Computed values

scandium orthoniobate (ScNbO4) (space group No. 15) by vdW-DF2 (remark: doubtful: it includes the strain energy of another functional's geometry) => formation energy -3.3 eV/atom
Cd2SnPbPAs3 (space group No. 1) by WC => formation energy 0.0 eV/atom
Rb4Cd4O2SeS3 (space group No. 1) by MACE-MPA-0 (machine-learned potential) => formation energy -1.0 eV/atom
Zr2Pt2GaSb (space group No. 122) by PET-OMAD-S (machine-learned potential) => formation energy -1.0 eV/atom
CaSn4Se6 (space group No. 35) by hybrid DFT (HSE06) (remark: doubtful: it includes the strain energy of another functional's geometry) => formation energy -0.6 eV/atom
MnFeAl4 (space group P4/mmm) by DFT (r2SCAN) (remark: doubtful: it includes the strain energy of another functional's geometry) => formation energy -0.2 eV/atom
TiRuFeGe (space group No. 216) by r2SCAN+rVV10 => formation energy -0.5 eV/atom
TiNi4Al5 (space group No. 123) by DFT (LDA) (remark: doubtful: it includes the strain energy of another functional's geometry) => formation energy -0.6 eV/atom